Computed values

According to rVV10, Pb3SeO6 in #63 (at p = 3 GPa) (remark: doubtful) has a direction-averaged hole mass mh (harmonic mean) of 1.662 mₑ.